Simulation summary

formula	space group	theory	result
K$_4$TlBr$_5$	I4/m, tetragonal	r2SCAN+rVV10	conduction-band effective mass parallel to the ab plane 46 m₀; effective mass of electrons along the crystallographic c axis 0.19 m₀
LiCaNb$_2$O$_6$F	I-4m2, tetragonal	r2SCAN meta-GGA	conduction-band effective mass parallel to the ab plane 0.39 m₀
AgRhS$_2$	R-3m, rhombohedral	r2SCAN meta-GGA	conduction-band effective mass parallel to the ab plane 0.34 m₀; effective mass of electrons along the crystallographic c axis 0.28 m₀
Rb$_2$CuPS$_4$	Fddd, orthorhombic	r2SCAN+rVV10	effective mass of electrons along the crystallographic c axis 1.1 m₀; electron effective mass along the b axis 1.8 m₀; electron effective mass m$_e$* along the a direction 5.0 m₀
Ca$_2$PbF$_8$	C2/m, monoclinic	r2SCAN meta-GGA	electron effective mass m$_e$* at 30° from the (001) normal 0.82 m₀; electron effective mass along the b axis 0.99 m₀; m$_e$* at 9° from [10−1] 1.6 m₀
KBiCrCl$_6$	C2/c, monoclinic	r2SCAN+U+rVV10	electron effective mass at 18° from the normal to the bc plane 5.0 m₀; electron effective mass along the b axis 6.1 m₀; electron effective mass along a direction 18° from [001] 19 m₀
orthorhombic nickel orthoarsenate	-	r2SCAN+U	electron effective mass along the b axis 0.37 m₀; electron effective mass m$_e$* along the a direction 0.39 m₀; effective mass of electrons along the crystallographic c axis 0.40 m₀
TlZn$_3$GaO$_6$	R3m, rhombohedral	r2SCAN meta-GGA	conduction-band effective mass parallel to the ab plane 0.21 m₀; effective mass of electrons along the crystallographic c axis 0.23 m₀
KTl	Cmce, orthorhombic	r2SCAN meta-GGA	electron effective mass along the b axis 0.46 m₀; electron effective mass m$_e$* along the a direction 0.48 m₀; effective mass of electrons along the crystallographic c axis 0.73 m₀
Tl$_2$MnCl$_5$	Cm, monoclinic	r2SCAN+U+rVV10	electron effective mass along the b axis 1.6 m₀; effective mass of electrons along the crystallographic c axis 2.1 m₀
MnGeI$_4$	C2/m, monoclinic	r2SCAN+U+rVV10	electron effective mass along the b axis 0.23 m₀; electron effective mass m$_e$* at 2° from the (001) normal 0.51 m₀; electron mass 2° off the a-axis 1.5 m₀
LiMoF$_4$	P2$_1$/c, monoclinic	r2SCAN+U	effective mass of electrons along the crystallographic c axis 1.3 m₀; electron effective mass along the b axis 1.8 m₀; electron effective mass perpendicular to the bc plane 38 m₀
AgZn3GaS5	P1	r2SCAN meta-GGA	electron mass 4° off the a-axis 0.19 m₀; electron effective mass at 5° from the normal to the ac plane 0.22 m₀; effective mass of electrons along the crystallographic c axis 0.22 m₀
InSnS$_3$	P-31m, trigonal	r2SCAN+rVV10	conduction-band effective mass parallel to the ab plane 0.17 m₀; effective mass of electrons along the crystallographic c axis 0.28 m₀
AgMnS$_2$	P-1, triclinic	r2SCAN meta-GGA	m$_e$* at 21° from [1−1−1] 0.24 m₀; m$_e$* at 27° from [111] 0.45 m₀; m$_e$* at 19° from [01−1] 3.5 m₀
FeGaCl6	Cm	r2SCAN+U+rVV10	electron effective mass along the b axis 17 m₀
Cs$_2$NaAl$_3$F$_{12}$	R-3m, rhombohedral	r2SCAN meta-GGA	conduction-band effective mass parallel to the ab plane 0.50 m₀; effective mass of electrons along the crystallographic c axis 0.51 m₀
rubidium iron molybdate	P-3m1, trigonal	r2SCAN+U	conduction-band effective mass parallel to the ab plane 2.2 m₀
C14H14N2NiO5S2	P-1	r2SCAN+rVV10	m$_e$* at 26° from [1−10] 10 m₀; m$_e$* at 13° from [110] 30 m₀
W$_3$MoTe$_6$Se$_2$	P3m1, trigonal	r2SCAN+rVV10	conduction-band effective mass parallel to the ab plane 0.31 m₀
lead hexafluorozirconate	Cmme, orthorhombic	r2SCAN meta-GGA	electron effective mass m$_e$* along the a direction 0.73 m₀; effective mass of electrons along the crystallographic c axis 49 m₀
GdMoO$_4$	I4$_1$/amd, tetragonal	r2SCAN+U	conduction-band effective mass parallel to the ab plane 7.7 m₀; effective mass of electrons along the crystallographic c axis 1.4 m₀
silver monofluorophosphate	C2/c, monoclinic	r2SCAN meta-GGA	electron mass 15° off the a-axis 0.43 m₀; electron effective mass along the b axis 0.52 m₀; electron effective mass m$_e$* at 15° from the (001) normal 0.52 m₀
CdGaAsS	R3m, rhombohedral	r2SCAN meta-GGA	conduction-band effective mass parallel to the ab plane 0.073 m₀; effective mass of electrons along the crystallographic c axis 0.12 m₀
BiMnNbO$_5$	P-1, triclinic	r2SCAN+U	effective mass of electrons in the [11−1] direction 1.7 m₀; m$_e$* at 15° from [111] 2.2 m₀; m$_e$* at 12° from [1−10] 6.0 m₀
scandium tellurate	P321, trigonal	r2SCAN meta-GGA	conduction-band effective mass parallel to the ab plane 0.83 m₀; effective mass of electrons along the crystallographic c axis 1.5 m₀
potassium hexachlorotungstate(V)	C2/c, monoclinic	r2SCAN+U+rVV10	electron effective mass m$_e$* along the a direction 1.8 m₀; electron effective mass along the b axis 2.1 m₀
Hg5I2	C2/m	r2SCAN+rVV10	electron effective mass along the b axis 0.072 m₀; electron effective mass along a direction 2° from [001] 0.089 m₀; electron effective mass at 2° from the normal to the bc plane 0.23 m₀
Ac$_2$CdZrO$_6$	P2$_1$/c, monoclinic	r2SCAN meta-GGA	electron effective mass along the b axis 0.40 m₀; electron mass 15° off the a-axis 0.41 m₀; electron effective mass m$_e$* at 15° from the (001) normal 0.42 m₀
Cs$_3$RbCd$_2$Br$_8$	P-3m1, trigonal	r2SCAN+rVV10	conduction-band effective mass parallel to the ab plane 0.41 m₀; effective mass of electrons along the crystallographic c axis 0.42 m₀
C$_8$H$_{10}$BrNO	P-1, triclinic	r2SCAN+rVV10	m$_e$* at 24° from [11−1] 2.1 m₀; m$_e$* at 16° from [1−10] 2.5 m₀; m$_e$* at 13° from [101] 5.2 m₀
RbNCl	P2$_1$/c, monoclinic	r2SCAN+rVV10	electron effective mass along the b axis 8.8 m₀; effective mass of electrons along the crystallographic c axis 10 m₀